Simulation summary

Compound & System & Functional & Remark & Ir Bader charge (ground state) [e] & Ir Bader charge (core-hole state, incl. hole charge) [e] \\
\hline
bare (111)-oriented iridium surface & surface Ir atom (bonded to 9 Ir, and to O of the adsorbate; 0.1 Å above the adsorbate-free surface's top heavy atom; one of 2 alike) beside the adsorbed product of the step MoO2Cl2 → MoO2Cl* + Cl*, adsorbed at an areal density of 0.98/nm² & r2SCAN on r2SCAN+rVV10 geometries & the product may have lower forms & 0.11 & -0.06 \\